Relaxed structures from a DFT study of Al on Si's site next to B on C's site in SiC (P63mc)

They can include metastable forms and reference structures, such as a clean host or a free molecule. Learned potentials proposed many of the starting structures, and made any amorphous part.

A periodic cell (AlBC199Si199, charge -1, net moment 1 μB), relaxed in r2SCAN:
400
Lattice="15.3893 0 0 -7.6947 13.3275 0 0 0 20.1545" pbc="T T T"
Si 3.076 0.006 0.004
Si 6.157 0.003 0.001
Si 9.232 0.003 0.001
Si 12.313 0.006 0.004
Si 4.619 2.67 -0.002
Si 7.694 2.669 -0.001
Si 10.77 2.67 -0.002
Si 0 5.324 0.001
Si 6.157 5.335 -0.001
Si 9.232 5.335 -0.001
Si -4.618 7.999 0
Si -1.539 7.995 0.001
Si 1.539 7.995 0.001
Si 4.618 7.999 0
Si 7.694 8.004 0.001
Si -6.159 10.671 0.003
Si -3.079 10.665 0.003
Si 0 10.662 0.001
Si 3.079 10.665 0.003
Si 6.158 10.671 0.003
B 7.694 13.183 1.839
C 3.123 0.002 1.893
C 6.168 0 1.889
C 9.22 0 1.889
C 12.265 0.002 1.893
C 1.622 2.7 1.853
C 4.638 2.668 1.888
C 7.694 2.668 1.888
C 10.75 2.668 1.888
C 13.767 2.7 1.853
C 0 5.322 1.889
C 3.087 5.342 1.887
C 6.159 5.335 1.888
C 9.23 5.335 1.888
C 12.301 5.342 1.887
C -4.614 7.992 1.889
C -1.538 7.993 1.89
C 1.537 7.993 1.89
C 4.613 7.992 1.889
C 7.694 8.002 1.891
C -6.137 10.639 1.893
C 6.136 10.639 1.893
C -3.071 10.659 1.892
C 0 10.659 1.89
C 3.071 10.659 1.892
Al 0 1.845 2.549
Si 3.091 1.785 2.512
Si 6.162 1.778 2.518
Si 9.227 1.778 2.518
Si 12.298 1.785 2.512
Si -1.554 4.433 2.509
Si 1.553 4.433 2.509
Si 4.621 4.443 2.516
Si 7.694 4.444 2.517
Si 10.768 4.443 2.516
Si -3.079 7.106 2.519
Si 0 7.097 2.518
Si 3.078 7.106 2.519
Si 6.156 7.111 2.519
Si 9.232 7.111 2.519
Si -4.609 9.764 2.522
Si -1.537 9.769 2.52
Si 1.536 9.769 2.52
Si 4.608 9.764 2.522
Si 7.694 9.784 2.523
Si -3.06 12.441 2.52
Si 0 12.438 2.52
Si 3.059 12.441 2.52
Si -6.095 12.431 2.554
Si 6.094 12.431 2.554
C 3.081 1.774 4.418
C 6.157 1.775 4.416
C 9.231 1.775 4.416
C 12.308 1.774 4.418
C -1.541 4.434 4.414
C 1.541 4.434 4.414
C 4.618 4.441 4.415
C 7.694 4.442 4.415
C 10.77 4.441 4.415
C -3.077 7.104 4.416
C 0 7.102 4.415
C 3.077 7.104 4.416
C 6.156 7.108 4.416
C 9.233 7.108 4.416
C -4.612 9.767 4.419
C -1.537 9.769 4.417
C 1.537 9.769 4.417
C 4.612 9.767 4.419
C 7.694 9.777 4.422
C -3.07 12.436 4.419
C 0 12.436 4.417
C 3.07 12.436 4.419
C 0 1.77 4.512
C -6.133 12.427 4.453
C 6.132 12.427 4.453
Si 3.085 -0.001 5.049
Si 12.304 -0.001 5.049
Si 4.615 2.662 5.037
Si 7.694 2.664 5.038
Si 10.774 2.662 5.037
Si 0 5.32 5.031
Si 3.075 5.324 5.036
Si 6.155 5.33 5.037
Si 9.234 5.33 5.037
Si 12.314 5.324 5.036
Si -4.615 7.993 5.039
Si -1.538 7.991 5.037
Si 1.537 7.991 5.037
Si 4.614 7.993 5.039
Si 7.694 7.999 5.038
Si -6.15 10.66 5.049
Si -3.076 10.66 5.038
Si 0 10.659 5.038
Si 3.075 10.66 5.038
Si 6.149 10.66 5.049
Si -1.537 13.326 5.039
Si 1.537 13.326 5.039
Si 7.694 13.324 5.043
Si 1.534 2.653 5.051
Si 13.855 2.653 5.051
C 3.084 0 6.939
C 6.157 -0.001 6.931
C 9.232 -0.001 6.931
C 12.305 0 6.939
C 1.548 2.666 6.945
C 4.619 2.665 6.93
C 7.694 2.665 6.929
C 10.77 2.665 6.93
C 13.841 2.666 6.945
C 0 5.326 6.926
C 3.078 5.328 6.929
C 6.156 5.33 6.928
C 9.233 5.33 6.928
C 12.31 5.328 6.929
C -1.539 7.993 6.928
C 1.538 7.993 6.928
C 4.616 7.993 6.93
C 7.694 7.994 6.93
C 10.773 7.993 6.93
C -3.077 10.66 6.93
C 0 10.66 6.929
C 3.076 10.66 6.93
C 6.154 10.654 6.939
C 9.235 10.654 6.939
C 7.694 13.313 6.944
Si 1.537 0.885 7.562
Si 4.618 0.889 7.562
Si 7.694 0.888 7.559
Si 10.771 0.889 7.562
Si 13.851 0.885 7.562
Si 0 3.549 7.56
Si 3.08 3.552 7.564
Si 6.156 3.553 7.558
Si 9.233 3.553 7.558
Si 12.309 3.552 7.564
Si -1.539 6.215 7.556
Si 1.538 6.215 7.556
Si 4.616 6.217 7.557
Si 7.694 6.218 7.557
Si 10.773 6.217 7.557
Si -3.078 8.882 7.557
Si 0 8.882 7.557
Si 3.077 8.882 7.557
Si 6.155 8.881 7.562
Si 9.234 8.881 7.562
Si -4.617 11.549 7.561
Si -1.539 11.549 7.558
Si 1.538 11.549 7.558
Si 4.616 11.549 7.561
Si 7.694 11.545 7.566
C 1.539 0.887 9.46
C 4.619 0.889 9.458
C 7.694 0.889 9.455
C 10.77 0.889 9.458
C 13.849 0.887 9.46
C 0 3.553 9.458
C 3.081 3.554 9.46
C 6.156 3.554 9.455
C 9.232 3.554 9.455
C 12.308 3.554 9.46
C -1.539 6.218 9.453
C 1.539 6.218 9.453
C 4.617 6.218 9.454
C 7.694 6.218 9.454
C 10.772 6.218 9.454
C -3.078 8.883 9.454
C 0 8.884 9.454
C 3.077 8.883 9.454
C 6.155 8.881 9.458
C 9.234 8.881 9.458
C -4.616 11.549 9.458
C -1.539 11.55 9.455
C 1.538 11.55 9.455
C 4.616 11.549 9.458
C 7.694 11.545 9.462
Si 3.078 -0.001 10.078
Si 6.156 0 10.078
Si 9.233 0 10.078
Si 12.311 -0.001 10.078
Si 1.54 2.665 10.077
Si 4.618 2.666 10.079
Si 7.694 2.666 10.077
Si 10.771 2.666 10.079
Si 13.849 2.665 10.077
Si -3.079 5.33 10.077
Si 0 5.33 10.076
Si 3.078 5.33 10.077
Si 6.156 5.33 10.077
Si 9.233 5.33 10.077
Si -4.617 7.995 10.077
Si -1.539 7.995 10.076
Si 1.539 7.995 10.076
Si 4.616 7.995 10.077
Si 7.694 7.994 10.078
Si -6.156 10.659 10.079
Si -3.078 10.661 10.077
Si 0 10.661 10.077
Si 3.077 10.661 10.077
Si 6.155 10.659 10.079
Si 7.694 13.325 10.078
C 0 0 11.967
C 3.079 0 11.967
C 6.156 0 11.966
C 9.232 0 11.966
C 12.31 0 11.967
C -1.54 2.666 11.966
C 1.539 2.666 11.966
C 4.618 2.666 11.968
C 7.694 2.666 11.966
C 10.771 2.666 11.968
C -3.079 5.332 11.966
C 0 5.332 11.965
C 3.078 5.332 11.966
C 6.156 5.332 11.966
C 9.233 5.332 11.966
C -4.617 7.996 11.966
C -1.539 7.997 11.966
C 1.538 7.997 11.966
C 4.616 7.996 11.966
C 7.694 7.996 11.967
C -6.155 10.661 11.968
C -3.077 10.661 11.966
C 0 10.662 11.966
C 3.076 10.661 11.966
C 6.154 10.661 11.968
Si 0 1.778 12.595
Si 3.078 1.777 12.596
Si 6.156 1.777 12.597
Si 9.233 1.777 12.597
Si 12.311 1.777 12.596
Si -1.539 4.444 12.595
Si 1.539 4.444 12.595
Si 4.617 4.443 12.597
Si 7.694 4.443 12.597
Si 10.772 4.443 12.597
Si -3.078 7.109 12.597
Si 0 7.108 12.597
Si 3.077 7.109 12.597
Si 6.155 7.108 12.597
Si 9.234 7.108 12.597
Si -4.616 9.773 12.596
Si -1.539 9.773 12.597
Si 1.538 9.773 12.597
Si 4.615 9.773 12.596
Si 7.694 9.774 12.597
Si -6.156 12.439 12.596
Si -3.077 12.439 12.596
Si 0 12.439 12.597
Si 3.076 12.439 12.596
Si 6.155 12.439 12.596
C 0 1.78 14.487
C 3.079 1.778 14.489
C 6.157 1.777 14.491
C 9.232 1.777 14.491
C 12.31 1.778 14.489
C -1.539 4.446 14.488
C 1.539 4.446 14.488
C 4.617 4.444 14.491
C 7.694 4.444 14.492
C 10.772 4.444 14.491
C -3.078 7.111 14.491
C 0 7.11 14.492
C 3.077 7.111 14.491
C 6.155 7.11 14.492
C 9.233 7.11 14.492
C -4.615 9.774 14.49
C -1.539 9.774 14.492
C 1.538 9.774 14.492
C 4.615 9.774 14.49
C 7.694 9.775 14.491
C -6.155 12.44 14.489
C -3.076 12.439 14.489
C 0 12.439 14.492
C 3.075 12.439 14.489
C 6.155 12.44 14.489
Si 0 0.002 15.112
Si 3.08 0 15.111
Si 6.156 0 15.116
Si 9.233 0 15.116
Si 12.309 0 15.111
Si -1.539 2.67 15.111
Si 1.539 2.67 15.111
Si 4.617 2.666 15.114
Si 7.694 2.666 15.115
Si 10.771 2.666 15.114
Si -3.078 5.334 15.114
Si 0 5.333 15.115
Si 3.077 5.334 15.114
Si 6.155 5.333 15.116
Si 9.233 5.333 15.116
Si -4.617 7.999 15.116
Si -1.539 7.998 15.117
Si 1.539 7.998 15.117
Si 4.616 7.999 15.116
Si 7.694 7.999 15.116
Si -6.154 10.664 15.112
Si -3.077 10.663 15.116
Si 0 10.663 15.117
Si 3.077 10.663 15.116
Si 6.153 10.664 15.112
C 0 0.004 16.995
C 3.083 0 16.994
C 6.157 0.001 17.003
C 9.232 0.001 17.003
C 12.306 0 16.994
C -1.541 2.674 16.992
C 1.541 2.674 16.992
C 4.619 2.667 16.999
C 7.694 2.667 17.003
C 10.769 2.667 16.999
C -3.079 5.336 16.999
C 0 5.333 17.002
C 3.079 5.336 16.999
C 6.156 5.334 17.003
C 9.233 5.334 17.003
C -4.617 8 17.004
C -1.539 7.998 17.005
C 1.539 7.998 17.005
C 4.617 8 17.004
C 7.694 8 17.004
C -6.152 10.663 16.996
C -3.077 10.664 17.005
C 0 10.663 17.005
C 3.077 10.664 17.005
C 6.151 10.663 16.996
Si 1.547 0.897 17.62
Si 4.617 0.891 17.635
Si 7.694 0.89 17.636
Si 10.772 0.891 17.635
Si 13.841 0.897 17.62
Si 0 3.554 17.635
Si 3.082 3.559 17.629
Si 6.156 3.556 17.634
Si 9.233 3.556 17.634
Si 12.307 3.559 17.629
Si -1.539 6.22 17.636
Si 1.539 6.22 17.636
Si 4.617 6.223 17.635
Si 7.694 6.223 17.636
Si 10.772 6.223 17.635
Si -3.078 8.887 17.637
Si 0 8.886 17.637
Si 3.078 8.887 17.637
Si 6.155 8.89 17.636
Si 9.234 8.89 17.636
Si 7.694 11.548 17.621
Si -4.617 11.555 17.635
Si -1.539 11.552 17.637
Si 1.539 11.552 17.637
Si 4.617 11.555 17.635
C 1.558 0.904 19.494
C 4.62 0.891 19.529
C 7.694 0.891 19.529
C 10.768 0.891 19.529
C 13.83 0.904 19.494
C 0 3.552 19.527
C 3.089 3.564 19.513
C 6.159 3.558 19.528
C 9.23 3.558 19.528
C 12.299 3.564 19.513
C -1.54 6.22 19.53
C 1.539 6.22 19.53
C 4.619 6.225 19.528
C 7.694 6.225 19.53
C 10.77 6.225 19.528
C -3.077 8.887 19.532
C 0 8.885 19.532
C 3.077 8.887 19.532
C 6.154 8.889 19.53
C 9.234 8.889 19.53
C 7.694 11.538 19.499
C -4.616 11.554 19.531
C -1.538 11.552 19.532
C 1.538 11.552 19.532
C 4.616 11.554 19.531
Si 0 0.021 20.092
Si 1.553 2.67 20.152
Si 13.835 2.67 20.152
Si 3.082 5.332 20.152
Si 12.307 5.332 20.152
